MnCo4Ni4, thin (100)-oriented layer, ca. 11 Å thick, in the ordered crystal's own setting, outermost Ni sites occupied by Fe; HSE06; net magnetization 2.01 μ_B/atom
AgMn2AsTe4 (I-42m, tetragonal); r2SCAN (remark: not the ground state); net magnetization 1.25 μ_B/atom
Mn2Co4AlSi (C2/m, monoclinic); PBEsol; net magnetization 1.12 μ_B/atom
MnCuGa(10-10) surface (P63/mmc, hexagonal), 10.6 Å slab; PBEsol; net magnetization 1.01 μ_B/atom
K2MnReF12 (R-3m, rhombohedral); HSE06; net magnetization 0.25 μ_B/atom
Fe4CoPd2Ni(110) surface (P4mm, tetragonal), 7.5 Å slab; r2SCAN; net magnetization 1.95 μ_B/atom
SrMnNiGe2(100) surface (I-4m2, tetragonal), 8.3 Å slab; PBEsol; net magnetization 0.59 μ_B/atom
NiAsO4 (I41md), (100) surface, 9.3 Å film; r2SCAN; net magnetization 0.17 μ_B/atom
CoAl5(10-10) surface (P-3m1, trigonal), 9.7 Å slab; HSE06; net magnetization 0.25 μ_B/atom
CsVMo2O8 (P-3m1); HSE06; net magnetization 0.17 μ_B/atom
V2Ni3 (Cmcm, orthorhombic); r2SCAN; net magnetization 0.39 μ_B/atom
FePt2(110) surface (I4/mmm, tetragonal), 9.6 Å slab; rVV10; net magnetization 1.22 μ_B/atom
Ir4Co, thin (0001)-oriented layer, t_film ≈ 11 Å, surface ∥ parent {111}_cubic, outermost Ir → Rh; MS1; net magnetization 0.39 μ_B/atom
cobalt tellurite(001) surface (Pnma, orthorhombic), 5.3 Å slab; HISS (remark: not the ground state); net magnetization 0.60 μ_B/atom
Cr2WPt (Ama2, orthorhombic); PBEsol; net magnetization 0.17 μ_B/atom
Co3AuSn2(10-10) surface (P-3m1, trigonal), 7.5 Å slab; r2SCAN; net magnetization 0.93 μ_B/atom
H2MnOCl2 (Pnma, orthorhombic); N12; net magnetization 0.83 μ_B/atom
IrPt3Ni3(0001) surface (R-3, rhombohedral), 8.6 Å slab; r2SCAN; net magnetization 0.67 μ_B/atom
CrNi2Rh (P4/mmm, tetragonal); r2SCAN (remark: doubtful); net magnetization 0.34 μ_B/atom
ordered Ag2FeSnSe3.5S0.5 (Pm, monoclinic); TM (remark: not the ground state); net magnetization 0.50 μ_B/atom
MoVSe2Te2 (Pm), sheet, 1 layer; r²SCAN+rVV10; net magnetization 0.16 μ_B/atom
cerium(III) bromide (P63/m, hexagonal); PBEsol; net magnetization 0.25 μ_B/atom
TiTaVNbO8 (Pmm2, orthorhombic); r2SCAN; net magnetization 0.24 μ_B/atom
SmCo2B2 (I4/mmm), (101) surface, 6.6 Å film; PBEsol; net magnetization 1.20 μ_B/atom
BaMoF6(11-20) surface (R-3m, rhombohedral), 3.7 Å slab; PBEsol; net magnetization 0.25 μ_B/atom
nickel trifluoride, thin (11-20)-oriented layer, t ≈ 10 Å, outermost F atoms replaced with Br; r2SCAN; net magnetization 0.39 μ_B/atom
Co2NiPd11Sb2 (I4/mmm); PBEsol; net magnetization 0.43 μ_B/atom
TiCu2, (10-10) film, about 7 Å thick, with Co for the outermost Cu; r2SCAN (remark: doubtful); net magnetization 0.30 μ_B/atom
PuOCl (P4/nmm); MS1; net magnetization 1.67 μ_B/atom
Fe2CoNi3(010) surface (Cmmm, orthorhombic), 10.4 Å slab; r2SCAN; net magnetization 1.62 μ_B/atom
Rb2RhCo2S4 (Fmmm); HSE06; net magnetization 0.33 μ_B/atom
VWFe2 (P4/mmm), (110) surface, 5.8 Å film; LDA; net magnetization 0.07 μ_B/atom